Simulation summary

| Compound | Space group | System | Functional | Remark | Result |
|---|---|---|---|---|---|
| orthorhombic TiSi2 | Fddd, no. 70 | interstitial Ir atom | PBEsol on r2SCAN geometries | not checked against measurements | solution energy of Ir relative to bulk Ir 2.00 eV |
| cubic Al | Fm-3m, no. 225 | random substitution of aluminum by silver, 12.0 for every 100 atomic sites of the perfect crystal | r2SCAN on PBEsol geometries | - | rough proportion of the projected density of states (PDOS) at the Fermi energy due to aluminum 73 %; rough proportion of the projected density of states (PDOS) at the Fermi energy due to silver 27 % |